Computed values

Within LDA, TaNbP2 (Imm2) (+4.5% uniaxial strain along [010]) is found to have an E_strain of 23.15 meV/atom and a uniaxial stress σ (positive in tension) of 10.97 GPa.
Cu5Ni2Pt (Pm, monoclinic) (at 6 GPa) was studied in MACE-MPA-0 (machine-learned potential), where its atomic volume equals 11.8 Å3/atom.
NaLiB2F8 (Amm2, orthorhombic) (-1% isotropic strain within the (010) plane) was studied in HSE06@PBE, where its calculated minimum vertical band gap equals 10.80 eV.
Within PBEsol, rutile niobium(IV) oxide is found to have a DOS near EF (about ±0.2 eV) of 0.497 states/eV per atom, a shear modulus (VRH average) of 99.94 GPa, a Young's modulus (Voigt–Reuss–Hill average) of 265.1 GPa, an elastic stiffness coefficient c11 of 339.2 GPa, an elastic stiffness coefficient c12 of 257.7 GPa and an elastic stiffness coefficient c13 of 182.0 GPa. Measurements on NbO2 (tetragonal, I41/a) find a shear modulus of 97.19 GPa (296 K, Hill average from single-crystal constants, ultrasonic pulse).